Computed values

We ran r2SCAN on LaMgAg2Au4 (space group R-3m) and found that its Vzz at the La nucleus is -1.84 ×10²¹ V/m², its electric field gradient asymmetry η at the lanthanum nucleus is 0.00, its magnitude of CQ(La) is 9.18 MHz, its maximum lanthanum nuclear quadrupole resonance (NQR) frequency is 1.97 MHz, its Vzz at the Mg nucleus is -0.19 ×10²¹ V/m² and its electric field gradient asymmetry η at the magnesium nucleus is 0.00.

We ran r2SCAN on Ta₄VW₃ (space group Pmmm) and found that its Vzz at the V nucleus is -0.35 ×10²¹ V/m², its electric field gradient asymmetry η at the vanadium nucleus is 0.11, its magnitude of CQ(V) is 0.435 MHz and its maximum vanadium nuclear quadrupole resonance (NQR) frequency is 0.093 MHz.

We ran r2SCAN+rVV10 on CsBaInCl6 (space group P-31c) and found that its Vzz at the Cl nucleus is 10.7 ×10²¹ V/m², its electric field gradient asymmetry η at the chlorine nucleus is 0.21, its magnitude of CQ(Cl) is 21.1 MHz and its maximum chlorine nuclear quadrupole resonance (NQR) frequency is 10.7 MHz.

When Zr4CuZn (space group P4/mcc) is calculated with r2SCAN, the Vzz at the Zr nucleus is -8.09 ×10²¹ V/m², the electric field gradient asymmetry η at the zirconium nucleus is 0.86, the magnitude of CQ(Zr) is 34.4 MHz, the maximum zirconium nuclear quadrupole resonance (NQR) frequency is 9.32 MHz, the Vzz at the Cu nucleus is 1.57 ×10²¹ V/m² and the electric field gradient asymmetry η at the copper nucleus is 0.00.